[HSE06+BSE] CaAsO3 (space group R-3): optical reflectivity at a wavelength of 589 nm = 21.40 %, index of refraction at 589 nm = 2.721
[vdW-DF2] Ir4Cu3Al (space group I4/mmm): formation enthalpy = -0.11 eV per atom
[HSE06+D3] WSBr4 (space group P-1), at 0.5 GPa: a-axis lattice constant = 6.458 Å, lattice constant b = 7.378 Å, length of lattice vector c = 8.440 Å, calculated density = 4.880 g/cm³, mean distance to the closest neighbouring atom = 2.319 Å, distance from bromine to the closest atom in its first coordination shell = 2.430 Å; vs observed: WSBr4 (P21/c) at ambient pressure: density = 5.06 g/cm³ (single crystal, X-ray density, X-ray diffraction)
[PBEsol+DMFT] Ti4O5 (space group I4/m), -1% biaxial strain in the (100) plane: largest local d moment surviving at long times in the paramagnet = 0.178 Bohr magnetons, largest instantaneous d-shell magnetic moment = 1.433 Bohr magnetons, quasiparticle mass renormalization = 1.336
[DFT-LDA] NaAlSiO4 (space group C2): hole effective mass mh* harmonically averaged over directions = 7.672 m_e
[WC] WRu2Zn (space group P4/mmm): B0 = 257 GPa
[DFT (PBEsol)] ErZrBi (space group P4/nmm): cell volume per atom = 26.4 Å^3/atom
[optB86b-vdW] Co7Pb (space group I4/mmm): N(E) within ~0.2 eV of EF = 1.339 states/eV per atom, spin polarization near EF = -68.78 %, maximum local spin moment = 1.565 Bohr magnetons